Crystal & Case & Theory & Mean Born effective charge of Nb [e] & Mean Born effective charge of Hf [e] & Mean Born effective charge of Zr [e] & Mean Born effective charge of Sr [e] & Mean Born effective charge of O [e] \\
\hline
Hf$_{0.5}$Zr$_{0.5}$O$_{2}$:(Sr,Nb) in the polar Pca2₁ phase, on 6.25% and 12.5% of cation sites respectively & cell and ions relaxed to zero stress, single Hf$_{13}$Zr$_{13}$Nb$_{4}$Sr$_{2}$O$_{64}$ SQS cell & r2SCAN+rVV10 & 6.19 & 5.32 & 5.37 & 2.65 & -2.64 \\